First-principles data

the sodium lithium tungsten fluoride NaLiWF6 (C2/c, No. 15) was studied in r2SCAN+U, where its heat of formation equals -2.92 eV per atom.
Within r2SCAN+rVV10, the cesium sodium gold bromide Cs2NaAuBr6 (I4/mmm, No. 139) is found to have a heat of formation of -1.26 eV per atom.
the Sr-Pt-In compound SrPtIn4 (Cmcm, No. 63) was studied in DFT (r2SCAN), where its heat of formation equals -0.62 eV per atom.
the Sr-Pd-Au compound Sr5Pd2Au2 (Cmce, No. 64) was studied in DFT (r2SCAN), where its heat of formation equals -0.65 eV per atom.
the bismuth molybdenum oxide Bi14MoO24 (I4/m, No. 87) was studied in DFT (r2SCAN), where its heat of formation equals -1.28 eV per atom.
Within r2SCAN+U, the cesium indium plutonium chloride CsIn2PuCl6 (C2, No. 5) is found to have a heat of formation of -1.81 eV per atom.
half-Heusler ScNiSb was studied in DFT (r2SCAN), where its heat of formation equals -0.99 eV per atom.
Within DFT (r2SCAN), the strontium calcium copper oxide Sr2CaCu4O8 (Cmmm, No. 65) is found to have a heat of formation of -1.72 eV per atom.
Within DFT (r2SCAN), Cr3GaCN (P-3m1, No. 164) is found to have a heat of formation of -0.32 eV per atom.
Within r2SCAN+rVV10, C14H17NO3 (Cc) is found to have a heat of formation of -0.23 eV per atom.
Lu4(Te4O10)(SO4)4 (P-1, No. 2) was studied in DFT (r2SCAN), where its heat of formation equals -2.08 eV per atom.
Within DFT (r2SCAN), La2YCo2B2N3 (I4/mmm, No. 139) is found to have a heat of formation of -1.13 eV per atom.
Within DFT (r2SCAN), the dysprosium ruthenium germanide Dy3Ru2Ge3 (Cmcm, No. 63) is found to have a heat of formation of -0.86 eV per atom.
La8NiAu2 (C2/m) was studied in DFT (r2SCAN), where its heat of formation equals -0.37 eV per atom.
Within r2SCAN+rVV10, CuPtCl4 (C2/c) is found to have a heat of formation of -0.65 eV per atom.
Within DFT (r2SCAN), VCu2Au3 (P4/mmm) is found to have a heat of formation of -0.09 eV per atom.